Calculated properties

When B$_{i}$ in GeAsSe (space group Pnna, no. 52) is calculated with DD-RSH-CAM (remark: a lower state may be missing; the guest may have taken a host atom's site; a charge may not be stable; this method missed its lab check on levels), the zero-phonon transition energy for hole capture by the q = 0 defect is 1.38 eV and the Franck-Condon shift d$_{FC}$ for capture of a hole by a center of charge 0 is 0.89 eV. We ran RPBE on Mn substituting for Sc at the coincidence interface of Al$_{3}$Sc(111) with Ti-terminated TiN(111) (one solute atom per 0.87 nm², matched at 1:4 surface cells, rotated by 0°, TiN strained by -3.4% and -3.4%) (remark: the same calculation in r2SCAN missed its lab check; an idealized interface, with no sites tried inside the TiN; the conductor would break within itself first) and found that its Rice-Wang ΔW$_{sep}$ per solute, solute retained on the cleaved Al$_{3}$Sc surface (< 0 embrittling) is 0.31 eV.